With r²SCAN+rVV10, we obtain for the reaction H(g) → H(surface) on initially bare Co(0001), after adsorbing 14.3 H per nm² (0.63 nm² cell) (remark: this method missed its lab check) an integral reaction energy at this coverage, averaged from zero coverage of -2.90 eV.
With ωB97M-V/SMD//B3LYP-D4, we obtain for OH⁻-induced splitting of Ge(OH)3-OGe(OH)3 (GeO2 model cluster) at its Ge–O bond under aqueous conditions (explicit solvation by 6 further H2O, 1 mol dm⁻³ etchant, by an associative mechanism) (remark: this method missed its lab check) an E_elec(RC) rel. to isolated reactants of -107.5 kJ mol⁻¹, an electronic energy of the first transition state (Ge–O bond formation with hydrogen transfer) with respect to the isolated reactants of -93.8 kJ mol⁻¹, an electronic energy change on forming the intermediate adduct from the isolated reactants of -124.8 kJ mol⁻¹, an electronic energy of the second saddle point (Ge-O breaking) relative to the separated-reactant asymptote of -89.0 kJ mol⁻¹ and a ΔEel(separated reactants → product complex) of -104.6 kJ mol⁻¹.